| formula | space group | system | functional | result |
|---|---|---|---|---|
| rhombohedral TlAcTe<sub>2</sub> | R-3m, no. 166 | Zr<sub>Ac</sub> | the study of a defect in HSE06 (with r2SCAN+rVV10's lattice and size correction) | ionisation energy of the Zr donor (E<sub>CBM</sub> − E<sub>D</sub>) from HSE06 0.57 eV; defect acceptor ionization energy E<sub>A</sub> − E<sub>V</sub> calculated with HSE06 1.70 eV; HSE06 energy separation between the deepest defect level and the nearest band edge 0.57 eV |
| tetragonal Ta<sub>14</sub>W<sub>2</sub>Sb | I4/mmm, no. 139 | - | r2SCAN+rVV10 | compression modulus 215 GPa |